Simulation summary

Crystal  Case  Functional  Remark  Result
interface between CuZn(110) and Si2N2O(010)  -  r2SCAN+rVV10 with HSE06 band edges  -  electron barrier 4.03 eV
hexagonal GaN(10-10) on cubic ZrO2(111)  -  r2SCAN+rVV10  -  work of separation 1.59 J/m²; shortest distance across 1.93 Å; interface dipole 0.27 eV
Sb substituting for Ge or Si at the NiSi0.5Ge0.5(010)/Si0.5Ge0.5(001) interface  1.62×10¹⁴ cm⁻²  DFT-HSE06  an idealized interface; the same calculation in r2SCAN failed its lab check  shift of the electron barrier (doped less clean) -0.23 eV
interface between Na(110) and LiTaO3(10−10)  -  r2SCAN+rVV10 with HSE06 band edges  -  electron barrier 0.40 eV
Y3Si5 on Si(001), with segregated N  -  r2SCAN with HSE06 band edges  this method failed its lab check  electron barrier 0.37 eV; hole barrier 0.75 eV
crystalline Ag gate on amorphous ZrO2, interfacial oxygen 2 nm⁻²  -  DFT-r2SCAN  a learned potential made the glass  work function of the parted electrode 5.559 eV; unrelaxed work of separation 1.724 J/m²
interface between CuAu(101) and Ni2B(112)  -  r2SCAN+rVV10  -  work of separation 3.12 J/m²; work of adhesion (at most twice the metal's surface energy) 2.81 J/m²; contact angle 0 degrees; spacing 1.60 Å
substitutional Pt on the Ti site at the TiN(001)/Si(001) interface  1.35×10¹⁴ cm⁻²  DFT-r2SCAN  the contact is strongly strained; an idealized interface; this method failed its lab check  segregation energy (from the interior of TiN) -4.39 eV